When a pair made of an O vacancy defect and a Ba substitutional on Hf in monoclinic hafnia (space group No. 14) (on the O site with 3 Hf neighbours at a mean 2.08 Å, net spin 1 μB at charge -1 and 0 μB at charge -2) is calculated with DD-r²SCAN (remark: the host also self-traps holes; such values missed their lab check), the Eem for hole capture at q = -2 (vertical, if radiative) is 4.73 eV.